Within GGA-PBEsol, polar orthorhombic (Pca21) ZrO2 with Nd on 6.25% of the cation sites and compensating vacancies on 1.56% of the O sites ((111) film at 0% biaxial strain, one quasi-random Zr30Nd2O63 cell, uniform polarization reversal with the polar and spacer layers swapping roles) (remark: not checked against measurements) is found to have a ferroelectric switching barrier of 32.2 meV per formula unit, a relative energy of the reversed state (initial state = 0, dopants not redistributed) of 21.0 meV per formula unit and a spontaneous polarization P$_{s}$ (half the switched charge along c) of 46.8 μC/cm².

polar orthorhombic (Pca21) Hf0.5Zr0.5O2 with Se on 1.56% of the anion sites (stress-free, one quasi-random Hf16Zr16O63Se cell, uniform polarization reversal with the polar and spacer layers swapping roles) was studied in r²SCAN+rVV10 (remark: not checked against measurements; another path to the same state is lower), where its ferroelectric switching barrier equals 83.4 meV per formula unit.